| compound | system | method | remark | bond length d(O-C) [angstrom] | bond length d(O-Hf) [angstrom] | height along the surface normal, measured from the adsorbate-free slab's topmost heavy atom [angstrom] |
|---|---|---|---|---|---|---|
| dried amorphous SiO2, with strained, exposed Si and 1.4 free OH per nm² | O atom (bonded to C and Hf; one of 2 alike) of intact adsorbed Hf(OMe)4, coverage 0.69 per nm² | r²SCAN+rVV10 | one small patch, and a learned potential made the glass; the surface is metastable, as it has a lower form; at best metastable, as a reacted form is lower | 1.41 | 1.91 | 2.2 |